Calculated properties

## the reaction Si2H6* → 2 SiH3* on Si-terminated tetragonal MoSi2(112) precovered with 16.9 Si per nm², 1.24 nm² cell
optB88-vdW//rev-vdW-DF2 results
remark: the same calculation in rev-vdW-DF2 missed its lab check on clean surfaces' barriers; the surface itself rearranges; the layer rearranges into a lower form than its reference; the layer has a lower arrangement that the search missed; counts from the reactant's rearranged layer
activation barrier from the adsorbed reactant: 0.89 eV
reverse activation barrier from the separately adsorbed products: 2.33 eV

## reaction TaCp(CO)4* → Ta(CO)4* + (Cp)* on Al-terminated Al3Ta(110)
rev-vdW-DF2 results
remark: this method missed its lab check
activation barrier from the adsorbed reactant: 0.75 eV
energy of the transition state relative to the gas-phase reactant: -0.10 eV

## surface reaction CH$_2$C(CH$_2$)N(ads) → CH$_2$CN(ads) + CH$_2$(ads) on Ni/Si-terminated NiSi(111) with preadsorbed Si at a coverage of 13.0 nm⁻², simulation cell of 1.16 nm² in the surface plane
r2SCAN+rVV10//rev-vdW-DF2 results
remark: the same calculation in rev-vdW-DF2 missed its lab check on clean surfaces' barriers; the surface itself rearranges
activation barrier from the adsorbed reactant: 2.71 eV
reverse activation barrier from the separately adsorbed products: 2.63 eV
energy of the transition state less that on the clean surface, both relative to the gas: 1.28 eV

## the reaction Mo(CH2CHCH2)4* → Mo(CH2CHCH2)3* + CH2CHCH2* on Mo(110)
RPBE//rev-vdW-DF2 results
activation barrier from the adsorbed reactant: 0.44 eV
energy of the transition state relative to the gas-phase reactant: 0.17 eV

## loss of one H atom from adsorbed CH$_3$C(C)C(C)CH$_3$ to the Ru(10$\bar{1}$1) surface, leaving CH$_3$C(C)C(C)CH$_2$* and H*
optB88-vdW//rev-vdW-DF2 results
remark: the same calculation in rev-vdW-DF2 missed its lab check
activation barrier from the adsorbed reactant: 0.93 eV

## SiClF$_3$(ads) → SiClF$_2$(ads) + F(ads) on Ni-terminated δ-Ni$_2$Si(100) (axes b < a < c)
rev-vdW-DF2 results
remark: this method missed its lab check; DFT didn't follow the whole path
activation barrier from the adsorbed reactant: 0.76 eV
energy of the transition state relative to the gas-phase reactant: 0.27 eV

## the reaction CCN* → CN* + C* on Si-terminated tetragonal WSi2(112)
rev-vdW-DF2 results
remark: this method missed its lab check
activation barrier from the adsorbed reactant: 1.72 eV

## the reaction CH3C(CH)OH* → CH3C(C)OH* + H* on Cu(111)
RPBE//rev-vdW-DF2 results
activation barrier from the adsorbed reactant: 1.03 eV

## the reaction H2* → 2 H* on Rh(111) precovered with 2.5 acac per nm², 1.57 nm² cell, acac: acetylacetonate
rev-vdW-DF2 results
remark: this method missed its lab check on clean surfaces' barriers
activation barrier from the adsorbed reactant: 0.05 eV
reverse activation barrier from the separately adsorbed products: 0.35 eV
energy of the transition state relative to the gas-phase reactant: -0.30 eV

## surface decomposition of SiHI$_3$* to SiHI$_2$* + I* on the Si termination of TiSi$_2$(111) in the C54 phase
RPBE//rev-vdW-DF2 results
remark: the reactant is unbound in this method, so this means little
activation barrier from the adsorbed reactant: 0.30 eV

## *HCN → *CH + *N on RuAl(100) (Al-terminated)
optB88-vdW//rev-vdW-DF2 results
remark: the same calculation in rev-vdW-DF2 missed its lab check
activation barrier from the adsorbed reactant: 1.55 eV
energy of the transition state relative to the gas-phase reactant: 0.05 eV

## the reaction Al(CH3CH(CH2)CH3)(acac)* → Al(CH3CH(CH2)CH3)* + acac* on Al/Co-terminated CoAl(110), acac: acetylacetonate
rev-vdW-DF2 results
remark: this method missed its lab check; the program warned about an electronic state; the saddle has no imaginary mode on a rigid slab; DFT didn't follow the whole path
activation barrier from the adsorbed reactant: 0.83 eV

## the reaction CH2NH* → CH2N* + H* on Si-terminated PtSi(011) (axes b < a < c)
optB88-vdW//rev-vdW-DF2 results
remark: the same calculation in rev-vdW-DF2 missed its lab check
activation barrier from the adsorbed reactant: 1.48 eV
energy of the transition state relative to the gas-phase reactant: -0.51 eV

## elementary step SiHBr$_3$* → SiHBr$_2$* + Br* on the Si-terminated (210) surface of TiSi (cell with b < c < a)
rev-vdW-DF2 results
remark: this method missed its lab check; it probably has a faster way to split
activation barrier from the adsorbed reactant: 0.13 eV
energy of the transition state relative to the gas-phase reactant: -1.67 eV

## decomposition of surface-bound SiCl$_3$N(CH$_3$)$_2$ to SiCl$_2$N(CH$_3$)$_2$* and Cl* on Ru/Si-terminated CsCl-type RuSi (110)
RPBE//rev-vdW-DF2 results
remark: the reactant is unbound in this method, so this means little
activation barrier from the adsorbed reactant: 1.08 eV

## Cl transfer from adsorbed Al(acac)Cl to the Al/Ni-terminated NiAl(110) surface to leave adsorbed Al(acac), acac: acetylacetonate
optB88-vdW//rev-vdW-DF2 results
remark: the same calculation in rev-vdW-DF2 missed its lab check; the top lies below the separated reactants or products
activation barrier from the adsorbed reactant: 0.62 eV

## loss of one H atom from adsorbed CH$_3$NC(CH$_3$)NCH to the Ni(111) surface, leaving CH$_3$NC(CH$_3$)NC* and H*
RPBE//rev-vdW-DF2 results
activation barrier from the adsorbed reactant: 0.31 eV

## reaction dmap* → CH3CHCH2N(CH3)CH3* + O* on Al-terminated θ-CuAl2(001), dmap: 1-dimethylamino-2-propoxide
r2SCAN+rVV10//rev-vdW-DF2 results
remark: the same calculation in rev-vdW-DF2 missed its lab check; a structure isn't fully relaxed
activation barrier from the adsorbed reactant: 1.15 eV

## bond-breaking step that turns adsorbed Al(C$_2$H$_5$)$_2$F into adsorbed Al(C$_2$H$_5$)$_2$ plus fluorine adatom on Al/Ir-terminated IrAl(110)
RPBE//rev-vdW-DF2 results
activation barrier from the adsorbed reactant: 0.81 eV
energy of the transition state relative to the gas-phase reactant: -0.16 eV

## Ti(HI)(NH)I$_3$(ads) → Ti(NH)I$_3$(ads) + HI(ads) on mixed-terminated (N/Ti) TiN(100)
r2SCAN+rVV10//rev-vdW-DF2 results
remark: the same calculation in rev-vdW-DF2 missed its lab check; the barrier may be far too high, as the path may not begin at the reactant's lowest pose; only an estimate, as no saddle converged
activation barrier from the adsorbed reactant: 0.90 eV

## RhCl(PF3)2* → RhCl(PF3)* + PF3* step on Si-terminated RhSi(011), MnP prototype, with b < a < c
r2SCAN+rVV10//rev-vdW-DF2 results
remark: the same calculation in rev-vdW-DF2 missed its lab check; it probably has a faster way to split
activation barrier from the adsorbed reactant: 0.85 eV
energy of the transition state relative to the gas-phase reactant: -3.27 eV

## surface reaction C$_2$H$_5$_ads → CH$_3$_ads + CH$_2$_ads on NbSi$_2$(10$\bar{1}$2), Si termination
RPBE//rev-vdW-DF2 results
remark: the surface itself rearranges
activation barrier from the adsorbed reactant: 1.98 eV

## elementary step cyclo[CH(O)CH$_2$CH$_2$CHCHCH$_2$CH$_2$CH]* → 1,5-COD* + O* over Ir(111), cod: 1,5-cyclooctadiene
optB88-vdW//rev-vdW-DF2 results
remark: the same calculation in rev-vdW-DF2 missed its lab check
activation barrier from the adsorbed reactant: 0.91 eV